Sc2IrCu (P4/mmm), neutral Cu vacancy, 32-atom cell by DFT (PBEsol) => D(E) averaged from about 0.4 eV below to about 0.4 eV above E_F 0.621 states/eV per atom
In4NP3(11-20) slab (P3m1), 6.0 Å film by BEEF-vdW => ionization potential 5.4 eV
W5Mo7 (P2/m), neutral Mo vacancy defect (site 2 of 4), 24-atom cell, W-rich by vdW-DF-cx (remark: doubtful: it includes the strain energy of another functional's geometry) => formation enthalpy 3.4 eV
Fe2Co4CGe2 (I4/mmm), (101) surface, 16.5 Å film by DFT (PBEsol) => specific surface energy 2.1 J m⁻²
Y4PtAl3 (Pmm2), Pt-site Cu, 1 in 4 by optB88-vdW => D(E) averaged from about 0.4 eV below to about 0.4 eV above E_F 0.889 states/eV per atom
fluorite-type AuIn2 by vdW-DF-C09 => D(E) averaged from about 0.4 eV below to about 0.4 eV above E_F 0.322 states/eV per atom
Mn4FeNi3Ge4 (Imm2) by DFT (PBEsol) => magnetic moment 0.9 μ_B/atom
NbIr2Cu, film, in (100) orientation,, about 8 Å thick ({110} on the underlying tetragonal axes) by DFT (PBEsol) => D(E) averaged from about 0.2 eV below to about 0.2 eV above E_F 0.880 states/eV per atom
β-FeSi2 by MACE-MPA-0+D3(BJ) (machine-learned potential) => formation energy per atom -0.5 eV atom⁻¹ [measured: formation enthalpy = -19.4 kcal/mol (β-lebeauite, 298 K)]
Rh4Co(10-11) slab (R-3m), 4.6 Å film by BEEF-vdW (remark: doubtful: it includes the strain energy of another functional's geometry) => specific surface energy 2.2 J m⁻²
Co5B2Si (Fmmm) by r2SCAN meta-GGA => D(E) averaged from about 0.4 eV below to about 0.4 eV above E_F 0.496 states/eV per atom, DOS spin polarization near E_F -26.05 %, largest atomic spin magnetic moment 1.268 μ_B
Cs2ScCl5 (P4/mmm), Cl-site Se (6-fold site), 1 in 20 by AM05 => cell spin magnetic moment 1 μ_B, largest atomic spin magnetic moment 0.673 μ_B